Computed values

Crystal  Space group  Case  Functional  Volume [Å³ per atom]
NaBiTi<sub>2</sub>O<sub>6</sub>  R3, No. 146  -  DFT (PBE)  12.1
CaCu<sub>5</sub>  P6/mmm, No. 191  +1% biaxial strain in the (11-20) plane  DFT (PBEsol)  14.5